Simulation summary

BaCd2Zn4 in I4/mmm; r2SCAN, from the optical spectrum; Drude plasma frequency: 4.72 eV
trigonal Ga5N4 in P3m1; r2SCAN meta-GGA; net magnetic moment μ: 0.0 μ_B/atom
ZnInNS in Pmn21, temperature: 300, grain: 20; r2SCAN+rVV10; lattice thermal conductivity along the c axis at 300 K (BTE, r2SCAN): 26.97 W/mK
hexagonal Sc7B8O3 in P-6m2; phonons alone in r2SCAN, at 300 K; electron mean free path λ at 300 K (r2SCAN, with any SOC correction): 11.2 nm; electron-phonon resistivity ρe-ph at T = 300 K: 23.89 micro-ohm cm
orthorhombic CaLa3Rh4O14 in Pmma; r2SCAN meta-GGA; E_form: -2.1 eV atom⁻¹
HfZr in P-6m2, (11-21) surface; r2SCAN meta-GGA; surface energy per unit area: 2.0 J/m²
orthorhombic Li2ZnAl2(CN2)5 in C222_1; B3LYP; calculated direct gap Eg^dir: 4.13 eV; ρ_calc: 2.69 g cm⁻³; signed distance to the hull of all other phases (positive above): 94 meV per atom
(10-15)-oriented hexagonal ZnMoN2 surface in P6_3mc; r2SCAN meta-GGA (remark: may be polar); surface energy per unit area: 2.3 J/m²
hexagonal ordered Na0.5Li0.5BC in P-6m2; r2SCAN meta-GGA; e-ph coupling parameter for 0.1 doped holes per atom using the r²SCAN functional: 1.06; r2SCAN ωln for hole doping of 0.1 per atom: 57.7 meV; r2SCAN-based critical temperature for superconductivity in anisotropic theory under p-type doping of 0.1 holes per atom: 113.8 K; r2SCAN Tc for p-type doping of 0.1 holes per atom: 52.9 K
rhombohedral ordered Mg0.5Cd0.5Te0.5Se0.5 in R3m; r2SCAN+rVV10; a-axis lattice thermal conductivity at 300 K (r2SCAN, phonon BTE): 7.02 W/mK; b-axis lattice thermal conductivity at 300 K from the Boltzmann transport equation with r2SCAN: 7.02 W/mK; lattice thermal conductivity along the c axis at 300 K (BTE, r2SCAN): 5.61 W/mK; κ-weighted median phonon MFP (r2SCAN, BTE, 300 K): 48.5 nm; direction-averaged phonon thermal conductivity of the isotopically pure crystal at 300 K from the Boltzmann transport equation with r2SCAN: 6.74 W/mK; relative weight of four-phonon processes in the scattering of heat-conducting phonons at 300 K from r2SCAN with van der Waals interactions: 24 %
triclinic TlCu3In6SiTe13 in P1, temperature: 300; r2SCAN+rVV10; lattice thermal conductivity along the c axis at 300 K (BTE, r2SCAN): 0.32 W/mK
monoclinic TaAsP in C2/m; r2SCAN meta-GGA; E_form: -0.6 eV atom⁻¹
rhombohedral TaSbN2 in R-3m; r2SCAN+rVV10, for the best-conducting or the mean polarisation (remark: above a zero of ε1 at 2.43 eV that is too damped to count); lowest plasmon energy (best-conducting or mean polarization): 14.02 eV
rhombohedral Ti7Cd3C4 in R-3m; r2SCAN meta-GGA; bulk resistivity at room temperature: 25 micro-ohm cm
trigonal LiCr(TeO3)2 in P3; r2SCANh; maximum atomic magnetic moment μ_max: 2.42 μB; magnetization: 0.00 T; energy by which FM order is favored over the best competing order: -3 meV per magnetic atom
cubic rubidium niobate (RbNbO3) in Fd-3m; r2SCAN meta-GGA; net magnetic moment μ: 0.0 μ_B/atom